Calculated properties

r2SCAN run on Fe3GaSb (P-6m2) finished: magnetic moment per atom = 1.44 μB/atom
r2SCAN run on MnAl (Pnma) finished: density = 4.87 g/cm³, signed distance to the hull of all other phases (positive above) = 44 meV per atom, E_coh = 3.69 eV/atom, total DOS at the Fermi energy = 0.42 per eV per atom; vs expt.: MnAl (τ (L1_0), P4/mmm): density 5.2 g/cm³
r2SCAN run on FeCoGe2 (P21), (102) surface finished: work function Φ = 4.42 eV
HSE06 run on Gd8O11(O2) (P2/m) finished: calculated minimum direct band gap = 5.06 eV
r2SCAN run on SnB6 (P-3m1) finished: E_form = 0.08 eV/atom
r2SCAN run on BaAl4S7 (100) (Pmn21) finished: surface formation energy = 0.59 J/m2
HSE06 run on NaAlHfO4 (Pnma) finished: V/N = 11.9 A^3/atom
r2SCAN run on Gd2O2(SO4) (C2/c), (310) surface, against: SiC finished: ionization energy (IE) calculated with a semilocal XC functional = 7.14 eV, electron affinity (semilocal DFT) = 2.29 eV
r²SCAN+rVV10 run on CsBiHf2S6 (Pnma) finished: magnetic moment per atom = 0.00 μB/atom
r2SCAN run on Sc15Hf7Al13C28 (0001) (R3) (remark: on the HfAl6 side of (0001), C next to Hf, H to C) finished: EFS(CH4 dissociation, adjacent fragments, r²SCAN) = -0.28 eV
HSE06 run on wurtzite BeS finished: calculated minimum direct band gap = 6.24 eV
r²SCAN+rVV10 run on ordered Mg0.5Cd0.5Te (R-3m) finished: density = 6.05 g/cm³, signed distance to the hull of all other phases (positive above) = 96 meV per atom, E_coh = 2.71 eV/atom
r2SCAN run on InNb2O5 (Pnma) finished: density = 4.67 g/cm³, signed distance to the hull of all other phases (positive above) = 88 meV per atom, E_coh = 6.13 eV/atom, total DOS at the Fermi energy = 0.21 per eV per atom
r2SCAN run on PdGaGe (F-43m) finished: magnetic moment per atom = 0.00 μB/atom
HSE06 run on MnGe2O6 (P42/mnm) finished: calculated minimum direct band gap = 3.20 eV, calculated band gap in the presence of spin-orbit coupling = 3.00 eV
LDA run on Ni6GeP2 (P-62c) finished: V/N = 10.8 A^3/atom